Computed values

Calculations on rock-salt BeO with HISS+SOC yield a theoretical lowest direct bandgap of 12.27 eV. In experiments on BeO (P63mc), the band gap is 10.5 eV (300 K, average over anisotropy).

With DFT (LDA), we obtain for ZrCdGa$_2$ (space group P4/mmm, #123) (remark: doubtful: it includes the strain energy of another functional's geometry) an enthalpy of formation of -0.4 eV atom⁻¹.